PET-OMat-S (machine-learned potential) gives Cs2YbBr4 [I4/mmm] a B0 of 13 GPa.

PET-OMat-S (machine-learned potential) gives Ca3Ag3AsSb2 [P-62m] a B0 of 49 GPa.

HSE06 predicts that Zn2HgS3 [Cmc21] has a B0 of 69 GPa.

PBEsol predicts that NaBeP [P-6m2] has a B0 of 53 GPa.

PET-OMAD-S (machine-learned potential) predicts that SrRuSi3 [I4mm] has a B0 of 101 GPa.

MACE-MPA-0 (machine-learned potential) gives Ba2DySbS6 [Fm-3m] a B0 of 65 GPa.

MACE-MPA-0+D3(BJ) (machine-learned potential) predicts that SiGeS4 [I41/a] has a B0 of 23 GPa.

PBEsol predicts that Sc4ZrZn [P4/mmm] has a B0 of 67 GPa.

PBEsol predicts that CsK2CdF5 [Immm] has a B0 of 38 GPa.

Stillinger-Weber (force field) gives ordered Cd0.2Hg0.8S0.4Se0.6 [Imm2] a B0 of 58 GPa.

SevenNet-0 (machine-learned potential) gives PdAu5Cu8 [Cmmm] a B0 of 136 GPa.

PBEsol gives ordered Rb2Se0.5Te0.5 [R-3m] a B0 of 14 GPa.

PET-OMAD-S (machine-learned potential) gives La3AuZn2 [P4/mmm] (remark: doubtful: it relaxed to a cell whose proportions differ from the given one's by over 8%) a B0 of 55 GPa.

SevenNet-l3i5 (machine-learned potential) predicts that La4Ni4FeRu3Al8 [I-42m] has a B0 of 97 GPa.

PBEsol gives Sc2VAsO8 [I-4m2] a B0 of 158 GPa.

PET-OMAD-S (machine-learned potential) predicts that YScTa2Ir4Sb2P2 [Pm] has a B0 of 150 GPa.

HSE06 gives SrPt3Si2 [P6/mmm] a B0 of 153 GPa.

HSE06 gives MgPd2Zn [P4/mmm] a B0 of 121 GPa.

PET-OMat-S (machine-learned potential) predicts that Nb5CrMn4 [P4/mmm] has a B0 of 205 GPa.

PBEsol predicts that Sc4FeCo3 [I4/mmm] has a B0 of 133 GPa.

PBEsol predicts that Y2Zn2Al [P4/mbm] has a B0 of 72 GPa.

PET-OMat-S+D3(BJ) (machine-learned potential) gives ordered Hf0.5Zr0.5S0.5Se1.5 [Cm] a B0 of 38 GPa.

LDA gives SnTeS [P42mc] a B0 of 33 GPa.

PET-OMat-S (machine-learned potential) gives Y4TeSe2 [R-3m] a B0 of 62 GPa.

PBEsol predicts that Y2SiSe [R-3m] has a B0 of 73 GPa.

PBEsol gives K2NaBP2 [C2/m] a B0 of 22 GPa.

SevenNet-l3i5 (machine-learned potential) gives Ca5Ir3S12 [P-62m] a B0 of 56 GPa.

PBEsol predicts that Y4SiPSe2 [P2/m] has a B0 of 81 GPa.

MACE-MPA-0 (machine-learned potential) predicts that niobium(V) oxide [C2/m] has a B0 of 66 GPa.

MACE-MPA-0 (machine-learned potential) gives La2PbO5 [Pbam] a B0 of 124 GPa.

EAM (force field) gives Fe3Co2Pd [P4/mmm] (remark: doubtful: it relaxed to a cell whose proportions differ from the given one's by over 8%) a B0 of 181 GPa.

PBEsol gives Rb2MgSnTe4 [I-42m] a B0 of 18 GPa.